Calculated properties

α-cristobalite SiO2(101) with a single-silanol density of 4.9 nm⁻², band of the C-C stretch of CH3 bonded to C (one mode per cell) at the reacting site after the step Hf-O-H* + ZnEt2 → Hf-O-ZnEt* + C2H6 (earlier: HfCl4 binds at O-H and loses Cl as HCl, then H2O replaces the grafted group's Cl with OH, releasing HCl (three times)), in-plane cell area of 1.6 nm² by DFT-PBEsol (remark: not checked against measurements; another conformer than in r2SCAN+rVV10; the product may have lower forms; rough, from few k-points) -> per-cell infrared absorption intensity summed over x and y in the surface plane 26 km/mol